tetragonal AlPo2Tl(101) surface (I4/mcm, tetragonal), 10.7 Å thick layer | DFT-HSE06 | electron affinity χ: 3.51 eV
orthorhombic AlBP2(100) surface (Pmn21, orthorhombic), 15.5 Å thick layer | r²SCAN+D3(BJ) | electron affinity χ: 3.80 eV
BaAu3Bi3 (P63/m), (0001) surface, 7.2 Å film | HSEsol+SOC (remark: doubtful: this k-mesh is coarse for a metal) | electron affinity χ: 3.71 eV
rhombohedral F6PbPd(11-20) surface (R-3m, rhombohedral), 7.3 Å thick layer | r²SCAN+rVV10 | electron affinity χ: 6.93 eV
RhTaO4 (P2/c), (001) surface, 5.1 Å film | DFT-PBEsol | electron affinity χ: 5.59 eV
wurtzite AlAs (P63mc), (11-20) surface, 18.0 Å film | DFT-r2SCAN | electron affinity χ: 3.69 eV [observed: AlAs (zincblende, F-43m): electron affinity 3.5 eV (298 K)]
rhombohedral BrCuO2Sr2(11-20) surface (R-3m, rhombohedral), 6.0 Å thick layer | HSEsol | electron affinity χ: 1.51 eV
arsenopyrite-type rhodium diphosphide(100) surface (P21/c, monoclinic), 10.6 Å thick layer | DFT-r2SCAN | electron affinity χ: 5.25 eV
trigonal CaMg2O8P2(10-11) surface (P-3, trigonal), 11.5 Å thick layer | AM05 | electron affinity χ: 1.63 eV
trigonal HfN2Zn(11-20) surface (P3m1, trigonal), 9.7 Å thick layer | r²SCAN+rVV10 | electron affinity χ: 2.07 eV
orthorhombic AsGaIn4P4(100) surface (Imm2, orthorhombic), 4.1 Å thick layer | DFT-PBEsol | electron affinity χ: 4.01 eV
I2O2Sr2Zn, substitutional N impurity at the O site in a sheet, sublattice concentration 1/8 | HSEsol | electron affinity χ: 5.11 eV
monoclinic AsGa2InSb2(010) surface (Cm, monoclinic), 8.6 Å thick layer | DFT-HSE06 | electron affinity χ: 3.60 eV
monoclinic Ge2Si(001) surface (P2/m, monoclinic), H-terminated 9.7 Å slab | HSE12s | electron affinity χ: 3.38 eV
orthorhombic Ba2Bi2Zn(100) surface (Cmc21, orthorhombic), 7.3 Å thick layer | DFT-r2SCAN | electron affinity χ: 2.81 eV
tetragonal GeO6ScTa(100) surface (P42nm, tetragonal), 7.0 Å thick layer | HSEsol | electron affinity χ: 4.37 eV
MoS4Te2W2, neutral antisite Te on the S sublattice (site 4 of 4) in a sheet, 27 atoms/cell | HSEsol (remark: doubtful) | electron affinity χ: 3.26 eV
Sc3AuO6 (P-1), (100) surface, 9.6 Å film | N12-SX | electron affinity χ: 2.61 eV
trigonal Hf2Se6Sn (P-31m, trigonal), two-dimensional crystal, 2-layer stack | DFT (LDA) | electron affinity χ: 5.92 eV
orthorhombic AgRb2S4Ta(010) surface (Fddd, orthorhombic), 10.1 Å thick layer | HSEsol | electron affinity χ: 2.88 eV
BaAgI3 (C2/m), (001) surface, 20.3 Å film | rMS-RPBEl | electron affinity χ: 2.14 eV
monoclinic As4In2Sr3(010) surface (C2/m, monoclinic), 8.7 Å thick layer | DFT-PBEsol | electron affinity χ: 3.31 eV
tetragonal CdS4SeZn4(100) surface (I-4m2, tetragonal), 7.8 Å thick layer | DFT-HSE06 | electron affinity χ: 3.49 eV
rhombohedral chromium trichloride (R-3, rhombohedral), two-dimensional crystal, 2-layer stack | r²SCAN+rVV10 | electron affinity χ: 4.94 eV
orthorhombic AlGaS3(010) surface (Pnma, orthorhombic), 3.6 Å thick layer | HISS | electron affinity χ: 3.44 eV
hexagonal BeNaP(11-20) surface (P-6m2, hexagonal), 3.7 Å thick layer | SCAN | electron affinity χ: 1.83 eV
scheelite-type IO4Rb(100) surface, 9.0 Å thick layer | TM | electron affinity χ: 4.65 eV
hexagonal Br2HK(11-20) surface (P63/mmc, hexagonal), 7.7 Å thick layer | DFT-HSE06 | electron affinity χ: 1.53 eV
NaTaN2 (I-42d), (110) surface, 15.0 Å film | DFT-HSE06 | electron affinity χ: 2.45 eV
monoclinic H3HgP (P21/m, monoclinic), two-dimensional crystal, 1 layer thick | HISS+SOC | electron affinity χ: 2.92 eV
trigonal CdHgMg2Te4(11-20) surface (P3m1, trigonal), 6.9 Å thick layer | DFT-PBEsol | electron affinity χ: 3.63 eV
RbAg2Cl3, (010) film, about 8 Å thick (on the ordered crystal's own axes) | DFT (LDA) | electron affinity χ: 3.86 eV